1. pristine copper (111) substrate, surface Cu atom (bonded to 9 Cu, and to 2 Co of the adsorbate; level with the adsorbate-free surface's top heavy atom) beside the adsorbed product of the step CCTBA → CO* + C11H10Co2O5* (CCTBA dissociates at its Co-C bond), coverage 1.14 per nm²: r2SCAN ΔSCF on r2SCAN+rVV10 geometries (remark: its lab check passed, but had no case like this; the product may have lower forms) Cu 2p3/2 BE (vs. EF, one-point calibration to experiment) 932.65 eV, Cu 2p3/2 core-level shift with respect to the substrate line -0.16 eV, initial-state Cu 2p3/2 chemical shift referenced to the substrate signal -0.25 eV, final-state relaxation term in BE(Cu 2p3/2) − BE(substrate Cu 2p3/2) 0.09 eV